compound  space group  system  method  remark  result
LaNi3Cu2  P6/mmm  Mn substituting for Cu, 1 in 12  GGA-PBEsol  -  density of states within about 0.4 eV of the Fermi level 0.699 states/eV per atom; spin polarisation near the Fermi level -6.52 %; net spin moment of the cell 4.333 μB; largest spin moment on one atom 3.139 μB
Ti3Nb3Ta2C6  Pm  -  r²SCAN  -  density of states within about 0.4 eV of the Fermi level 0.390 states/eV per atom; energy of mixing from Ti3TaC3 and Nb3TaC3 in the Cmcm structure -14.98 meV/atom
2H-NbS2  -  -  SCAN  -  density of states within about 0.4 eV of the Fermi level 0.690 states/eV per atom
ordered Sr0.5Ca1.5Zn  P4mm  gold replacing zinc (Au_Zn) (next to 4 Ca and 4 Sr), substituted fraction x = 1/8  HSE06  -  density of states within about 0.4 eV of the Fermi level 0.696 states/eV per atom
barium palladium gold germanide (Ba2Pd4AuGe3)  P-4m2  neutral palladium-on-germanium antisite (Pd_Ge) (4-fold site), 30-site supercell  HSE06  -  density of states within about 0.4 eV of the Fermi level 0.392 states/eV per atom
ordered SnS1.25Se0.25Te0.5  Pm  bromine replacing sulfur (Br_S) (site 5 of 5), substituted fraction x = 1/10  r2SCAN+SOC  -  density of states within about 0.4 eV of the Fermi level 0.243 states/eV per atom
Ti-Pd-Al compound TiPdAl  P6_3/mmc  neutral titanium-on-palladium antisite (Ti_Pd), 36-site supercell  r²SCAN  -  density of states within about 0.4 eV of the Fermi level 0.652 states/eV per atom
strontium cobalt ruthenium germanide (SrCoRuGe2)  I-4m2  neutral vacant germanium site (Va_Ge), 25-site supercell  HSE06  -  density of states within about 0.4 eV of the Fermi level 0.314 states/eV per atom
ordered Hf0.6Zr0.4N  I4/mmm  oxygen replacing nitrogen (O_N) (next to 1 Hf and 5 Zr), substituted fraction x = 1/25  r2SCAN+D3(BJ)  -  density of states within about 0.4 eV of the Fermi level 0.314 states/eV per atom
Ti-Ru-Cu compound Ti5Ru4Cu  P4/m  neutral vacant titanium site (Va_Ti) (next to 8 Ru), 30-site supercell  HSEsol  -  density of states within about 0.4 eV of the Fermi level 0.448 states/eV per atom
Ta-Nb-Rh compound TaNb2Rh3  P4/mmm  neutral oxygen at an interstitial site (O_i), 24-site supercell  HSE06  -  density of states within about 0.4 eV of the Fermi level 0.575 states/eV per atom
Li2MnZrSe4  P2/m  -  GGA-PBEsol  not the ground state  density of states within about 0.4 eV of the Fermi level 0.257 states/eV per atom; spin polarisation near the Fermi level 29.98 %; largest spin moment on one atom 4.189 μB
rock salt ScSe  Fm-3m  rhodium replacing scandium (Rh_Sc), substituted fraction x = 1/16  GGA-PBEsol  -  density of states within about 0.4 eV of the Fermi level 0.555 states/eV per atom
lanthanum chromium iron phosphide (LaCrFeP2)  I-4m2  nickel replacing iron (Ni_Fe), substituted fraction x = 1/5  r²SCAN  -  density of states within about 0.4 eV of the Fermi level 0.492 states/eV per atom; spin polarisation near the Fermi level -6.55 %; net spin moment of the cell 16.98 μB; largest spin moment on one atom 2.018 μB
YMnCo4  F-43m  neutral Mn-on-Y antisite, 24-atom cell  rev-vdW-DF2  -  density of states within about 0.4 eV of the Fermi level 1.145 states/eV per atom; spin polarisation near the Fermi level -56.35 %; net spin moment of the cell 41.96 μB; largest spin moment on one atom 3.594 μB
ordered NbWGe1.5Si2.5  Pmm2  -  GAM  -  density of states within about 0.4 eV of the Fermi level 0.259 states/eV per atom
Pt-Cu-Al compound Pt2CuAl  P4/mmm  germanium replacing copper (Ge_Cu), substituted fraction x = 1/8  rev-vdW-DF2  -  density of states within about 0.4 eV of the Fermi level 0.237 states/eV per atom
NpAl3  Pm-3m  Nb substituting for Np, 1 in 8  r²SCAN  not the ground state  density of states within about 0.4 eV of the Fermi level 0.820 states/eV per atom; spin polarisation near the Fermi level 49.67 %; net spin moment of the cell 27.05 μB; largest spin moment on one atom 3.465 μB
TaNbW6  P4/mmm  neutral Ta-on-Nb antisite, 32-atom cell  GGA-PBEsol  -  density of states within about 0.4 eV of the Fermi level 0.405 states/eV per atom
Sr3Ca2Sb3  P63/mcm  -  MS0  -  density of states within about 0.4 eV of the Fermi level 0.275 states/eV per atom
Au-In compound AuIn  P2_1/m  -  TM  -  density of states within about 0.4 eV of the Fermi level 0.288 states/eV per atom
TaWSe3Te  Imm2  neutral selenium-on-tellurium antisite (Se_Te), 24-site supercell  rVV10  -  density of states within about 0.4 eV of the Fermi level 0.475 states/eV per atom
ordered Ga3.5Al3.5O6F  R-3  two solute atoms far from each other  r2SCAN+SOC  -  density of states within about 0.4 eV of the Fermi level 0.093 states/eV per atom
Ir-Ni compound IrNi8  I4/mmm  neutral iridium-on-nickel antisite (Ir_Ni) (next to 1 Ir and 11 Ni), 27-site supercell  GGA-PBEsol  -  density of states within about 0.4 eV of the Fermi level 1.492 states/eV per atom; spin polarisation near the Fermi level -35.83 %; largest spin moment on one atom 0.716 μB